PBEsol run on rutile GeO2 (P42/mnm), (001) surface, 5.8 Å film finished: mean nearest-neighbour distance = 1.811 Å, minimum nearest-neighbour distance = 1.811 Å
PBE run on Ta, (110) slab, roughly 14 Å in thickness, outermost Ta sites occupied by Fe finished: mean density of states in a window of roughly ±0.2 eV centred on EF = 1.246 states/eV per atom, spin polarization near EF = -24.00 %, maximum local spin moment = 2.290 μ_B
PBE run on Al6Cu2Ru (P-3m1), (10-10) facet, 10.6 Å slab finished: surface energy = 1.46 J m-2
PBE run on pyrite-type PdSb2, (111) facet, 7.5 Å slab finished: electron work function = 4.23 eV